the reactant complex of the gas-phase ligand exchange Mo(C2H5)Cl3 + Zn(C2H5)2 → Mo(C2H5)2Cl2 + Zn(C2H5)Cl (triplet) was studied in ωB97X-V, where its Zn-Cl distance (bond that the reaction forms) equals 2.82 Å and its Zn-Cl Mayer bond order (bond that the reaction forms) equals 0.12.